crystal & symmetry & case & experiment & theory & remark & result \\
\hline
tetragonal barium titanate & P4mm & under uniaxial strain of +1% in the [001] direction & BaTiO3 (P4mm): band gap = 3.3 eV (n-type) & GW (G0W0 from LDA) & - & calculated band gap E$_g$ 3.43 eV \\
LiGaSe2 & R3m & +2.4% shear strain between [1-100] and [0001] & - & DFT-PBE & without LO-TO splitting & highest phonon wavenumber at q = 0 (without LO–TO splitting) 406 cm^-1 \\